First-principles data

At the rev-vdW-DF2//r2SCAN+rVV10 level, the reaction O-H* + CoCp2 → O-Co(C5H5)* + CpH (CoCp2 = bis(cyclopentadienyl)cobalt) on disordered RuO2/Ru(0001) with 3.8 OH nm⁻², a stand-in for ruthenium's native oxide (1.57 nm² supercell) (remark: r2SCAN+rVV10 missed its lab check on barriers; its electronic state is in doubt; one patch of a glass that a learned potential made) shows a transition-state energy (relative to the separated reactants) of -0.04 eV.
According to optB88-vdW//r2SCAN+rVV10, the reaction CoCp(CO)2 → Co(C5H5)(CO)* + CO* (CoCp(CO)2 = dicarbonyl(cyclopentadienyl)cobalt) on bare (110) face of molybdenum (1.12 nm² supercell) (remark: r2SCAN+rVV10 missed its lab check on barriers) has a transition-state energy (relative to the separated reactants) of -3.73 eV.
At the RPBE//r2SCAN+rVV10 level, the reaction Ru(EtCp)(NC4H4) → Ru(EtCp)* + NC4H4* (Ru(EtCp)(NC4H4) = (ethylcyclopentadienyl)(pyrrolyl)ruthenium) on bare TiN(100) surface (1.16 nm² supercell) (remark: r2SCAN+rVV10 missed its lab check on barriers; a higher saddle may lie on the way; an approximate top, which may be no true saddle) shows a transition-state energy (relative to the separated reactants) of 1.54 eV.
According to rev-vdW-DF2//r2SCAN+rVV10, the reaction Ru(tmm)(CO)3 → Ru(tmm)(CO)2* + CO (Ru(tmm)(CO)3 = tricarbonyl(trimethylenemethane)ruthenium) at a full inhibitor layer of aniline (bound by aniline → aniline*; 3.3 per nm²) on fluorine-functionalized amorphous HfO2 at a coverage of 6.7 F/nm² (1.19 nm² supercell) (remark: not checked against measurements; from a constrained structure, not a true saddle; one patch of a glass that a learned potential made; the slab has a lower form) has a transition-state energy (relative to the separated reactants) of 2.13 eV, an activation barrier (from the adsorbed state) of 2.64 eV and a shift of the transition-state energy by the inhibitor (inhibited less uninhibited surface, each at its best site) of 1.23 eV.
According to r2SCAN+rVV10, the reaction O-H* + Mo(MeCp)(CO)2(NO) → O-Mo(CO)2(NO)* + MeCpH (Mo(MeCp)(CO)2(NO) = dicarbonyl(methylcyclopentadienyl)(nitrosyl)molybdenum) at a full inhibitor layer of (dimethylamino)trimethylsilane (bound by SiMe3(NMe2) + H* → SiC3H9* + C2H7N; 2.8 per nm²), less one molecule per cell, on non-crystalline SiO2 with 4.1 surface OH groups per square nanometer (1.45 nm² supercell) (remark: not checked against measurements; from a constrained structure, not a true saddle; one patch of a glass that a learned potential made; the slab has a lower form) has a transition-state energy (relative to the separated reactants) of 0.49 eV, an activation barrier (from the adsorbed state) of 1.21 eV and a shift of the transition-state energy by the inhibitor (inhibited less uninhibited surface, each at its best site) of -0.13 eV.
At the ωB97M-V//r2SCAN+rVV10 level, the reaction Ru(PhEt)(Et-chd) → Ru(PhEt)* + Et-chd (Ru(PhEt)(Et-chd) = (1-ethyl-1,4-cyclohexadiene)(ethylbenzene)ruthenium) on amorphous Si3N4 slab terminated by F (4.3 per nm²) and NH (4.3 per nm²) (1.16 nm² supercell) (remark: r2SCAN+rVV10 missed its lab check on barriers; a higher saddle may lie on the way; a lower path may exist; an approximate top, which may be no true saddle; its edge-sharing tetrahedra may be unusually reactive; one patch of a glass that a learned potential made; the slab has a lower form) shows a transition-state energy (relative to the separated reactants) of 0.98 eV.
According to rev-vdW-DF2//r2SCAN+rVV10, the reaction [C4H9S]* + Ru(C6H6)(chd) → [C4H9S]Ru(C6H6)* + chd (Ru(C6H6)(chd) = (benzene)(1,3-cyclohexadiene)ruthenium) at a full inhibitor layer of butanethiol (bound by BuSH → C4H9S* + ½ H2; 6.1 per nm²), less one molecule per cell, on bare Cu(111) (1.48 nm² cell) (remark: not checked against measurements; from a constrained structure, not a true saddle; its electronic state is in doubt) has a transition-state energy (relative to the separated reactants) of 4.01 eV and an activation barrier (from the adsorbed state) of 4.52 eV.
At the rev-vdW-DF2//r2SCAN+rVV10 level, the reaction Ru(tmm)(CO)3 → Ru(tmm)(CO)3* (between the inhibitors; Ru(tmm)(CO)3 = tricarbonyl(trimethylenemethane)ruthenium) at a full inhibitor layer of butyl(dimethylamino)dimethylsilane (bound by SiMe2(nBu)(NMe2) → SiC8H20N* + ½ H2; 1.9 per nm²) on bare (0001) face of ruthenium (1.57 nm² supercell) (remark: not checked against measurements; the inhibitors move aside, over an unknown barrier; the top may be a constrained point on the way into the layer) shows a transition-state energy (relative to the separated reactants) of 0.08 eV and an activation barrier (from the adsorbed state) of 0.28 eV.
At the rev-vdW-DF2//r2SCAN+rVV10 level, the reaction MoCl5 → MoCl4* + Cl* at a full inhibitor layer of FC6H4NH2 (bound by FC6H4NH2 + OH* → C6H5NF* + H2O; 3.6 per nm²) on amorphous Al2O3 with 7.2 OH per nm² (1.11 nm² cell) (remark: not checked against measurements; an unconfirmed saddle; one patch of a glass that a learned potential made; the slab has a lower form) shows a transition-state energy (relative to the separated reactants) of 0.64 eV and a shift of the transition-state energy by the inhibitor (inhibited less uninhibited surface, each at its best site) of 2.05 eV.
At the rev-vdW-DF2//r2SCAN+rVV10 level, the reaction O-H* + HfCl4 → O-HfCl3* + HCl at a full inhibitor layer of 3-hexyne (bound by hexyne + H* → C6H11*; 2.7 per nm²), less one molecule per cell, on amorphous WO3 with 4.1 × 10¹⁴ OH/cm² (model of W native oxide) (1.46 nm² supercell) (remark: not checked against measurements; one patch of a glass that a learned potential made) shows a transition-state energy (relative to the separated reactants) of -0.12 eV, an activation barrier (from the adsorbed state) of 0.62 eV, a shift of the transition-state energy by the inhibitor (inhibited less uninhibited surface, each at its best site) of 0.49 eV and a reaction energy (from the separated reactants to the separated products) of 0.10 eV.
According to r2SCAN+rVV10, the reaction Hf(NEtMe)4 → Hf(NEtMe)3* + NEtMe* (Hf(NEtMe)4 = tetrakis(ethylmethylamido)hafnium) on amorphous InGaZnO4 with 6.9 OH per nm² (2.33 nm² cell) (remark: this method missed its lab check on barriers; a higher saddle may lie on the way; a lower path may exist; one patch of a glass that a learned potential made; the slab has a lower form) has a transition-state energy (relative to the separated reactants) of -1.50 eV.
According to r2SCAN+rVV10, the reaction Ru(tmm)(CO)3 → C7H5O3Ru* + H* (by C-H scission; Ru(tmm)(CO)3 = tricarbonyl(trimethylenemethane)ruthenium) at a full inhibitor layer of pyridine (bound by pyridine → C5H4N* + ½ H2; 4.2 per nm²) on bare (111) face of platinum (1.67 nm² supercell) (remark: not checked against measurements; the inhibitors move aside, over an unknown barrier) has a transition-state energy (relative to the separated reactants) of 1.22 eV, an activation barrier (from the adsorbed state) of 1.73 eV, a shift of the transition-state energy by the inhibitor (inhibited less uninhibited surface, each at its best site) of 4.25 eV and a reaction energy (from the separated reactants to the adsorbed products) of 0.66 eV.
At the rev-vdW-DF2//r2SCAN+rVV10 level, the reaction MoCl5 → MoCl4* + Cl* at a full inhibitor layer of (3-aminopropyl)triethoxysilane (bound by APTES → SiC7H18NO2* + C2H5O*; 1.3 per nm²), less one molecule per cell, on bare (110) face of tungsten (1.48 nm² supercell) (remark: not checked against measurements) shows a transition-state energy (relative to the separated reactants) of -6.47 eV and a shift of the transition-state energy by the inhibitor (inhibited less uninhibited surface, each at its best site) of -0.33 eV.
According to ωB97M-V//r2SCAN+rVV10, the reaction Ru(acac)2(CO)2 → RuC12H14O6* (in which its C bonds to the surface's O; Ru(acac)2(CO)2 = bis(acetylacetonato)dicarbonylruthenium) on non-crystalline TiO2 with 4.1 surface OH groups per square nanometer (1.46 nm² supercell) (remark: r2SCAN+rVV10 missed its lab check on barriers; one patch of a glass that a learned potential made) has a transition-state energy (relative to the separated reactants) of -0.02 eV.
At the r2SCAN+rVV10 level, the reaction Hf(NMe2)4 → C8H23HfN4* + H* (by C-H scission; Hf(NMe2)4 = tetrakis(dimethylamido)hafnium) at a full inhibitor layer of butanal (bound by butanal → C4H7O* + ½ H2; 6.1 per nm²) on bare Co(0001) (1.47 nm² cell) (remark: not checked against measurements; a structure isn't fully relaxed; from a constrained structure, not a true saddle; the inhibitors move aside, over an unknown barrier) shows a transition-state energy (relative to the separated reactants) of 4.85 eV and an activation barrier (from the adsorbed state) of 5.43 eV.
At the rev-vdW-DF2//r2SCAN+rVV10 level, the reaction O-H* + Hf(NMe2)4 → O-Hf(NMe2)3* + HNMe2 (Hf(NMe2)4 = tetrakis(dimethylamido)hafnium) at a full inhibitor layer of butylphosphonic acid (bound by BuPO3H2 → PC4H10O3* + H*; 2.8 per nm²) on wurtzite-type CoO(0001) surface with a bridging OH coverage of 5.7 nm⁻² (model of the native oxide of Co) (1.40 nm² supercell) (remark: not checked against measurements; a surface atom is drawn up, over an unknown barrier; an unconfirmed saddle; other bonds change too; the true top may be higher; this method nearly closes the oxide's gap) shows a transition-state energy (relative to the separated reactants) of -0.96 eV and an activation barrier (from the adsorbed state) of -0.09 eV.
At the ωB97M-V//r2SCAN+rVV10 level, the reaction O-H* + MoO2(acac)2 → O-MoO(OH)(acac)2* (MoO2(acac)2 = bis(acetylacetonato)dioxomolybdenum) on hydroxylated (-111) surface of monoclinic ZrO2, with 4.5 bridging OH groups per nm² (1.33 nm² supercell) (remark: r2SCAN+rVV10 missed its lab check on barriers; crowded by its periodic images) shows a transition-state energy (relative to the separated reactants) of -0.36 eV.
At the r2SCAN+rVV10 level, the reaction MoF6 → MoF5* + F* on hydroxylated w-ZnO(0001) with 5.6 bridging OH nm⁻² (1.08 nm² supercell) (remark: this method missed its lab check on barriers; other bonds change too; the polar slab has an unscreened field) shows a transition-state energy (relative to the separated reactants) of -3.10 eV.
According to rev-vdW-DF2//r2SCAN+rVV10, the reaction MoO2Cl2 → MoO2Cl* + Cl* at a full inhibitor layer of butanethiol (bound by BuSH → C4H9S* + ½ H2; 5.7 per nm²), less one molecule per cell, on bare (111) face of iridium (1.59 nm² supercell) (remark: not checked against measurements; from a constrained structure, not a true saddle; the top may be a constrained point on the way into the layer) has a transition-state energy (relative to the separated reactants) of -0.26 eV and a shift of the transition-state energy by the inhibitor (inhibited less uninhibited surface, each at its best site) of 1.56 eV.
According to rev-vdW-DF2//r2SCAN+rVV10, the reaction MoO2Cl2 → MoO2Cl* + Cl* at a full inhibitor layer of (dimethylamino)trimethylsilane (bound by SiMe3(NMe2) → SiC5H14N* + H*; 2.7 per nm²) on CoSi2(111) terminating in a Si-Co-Si sandwich layer, without adsorbates (1.10 nm² supercell) (remark: not checked against measurements; the inhibitors move aside, over an unknown barrier; the top may be a constrained point on the way into the layer) has a transition-state energy (relative to the separated reactants) of 0.17 eV and a shift of the transition-state energy by the inhibitor (inhibited less uninhibited surface, each at its best site) of 2.72 eV.
According to rev-vdW-DF2//r2SCAN+rVV10, the reaction MoO2Cl2 → MoOCl2* + O* at a full inhibitor layer of aniline (bound by aniline → C6H6N* + H*; 2.7 per nm²), less one molecule per cell, on clean NiSi(010) (Pnma setting, b the shortest axis) (1.13 nm² supercell) (remark: not checked against measurements; the slab has a lower form) has a transition-state energy (relative to the separated reactants) of -1.73 eV, an activation barrier (from the adsorbed state) of 0.60 eV, a shift of the transition-state energy by the inhibitor (inhibited less uninhibited surface, each at its best site) of -0.09 eV and a reaction energy (from the separated reactants to the adsorbed products) of -1.92 eV.